Simulation summary

| formula | space group | functional | remark | energy of formation [eV/atom] |
|---|---|---|---|---|
| tetragonal Ta<sub>8</sub>GaP<sub>3</sub> | P422, no. 89 | DFT (LDA) | doubtful: it includes the strain energy of another functional's geometry | -0.6 |
| trigonal Ga<sub>3</sub>BN<sub>2</sub>P<sub>2</sub> | P3m1, no. 156 | SevenNet-l3i5 (machine-learned potential) | - | -0.2 |
| trigonal ZrMoSi<sub>2</sub>C<sub>4</sub> | P3m1, no. 156 | DFT (r2SCAN) | doubtful: it includes the strain energy of another functional's geometry | 0.0 |
| tetragonal Li<sub>3</sub>ZnSc<sub>8</sub>Ni<sub>4</sub> | I4/mmm, no. 139 | DFT (r2SCAN) | - | -0.2 |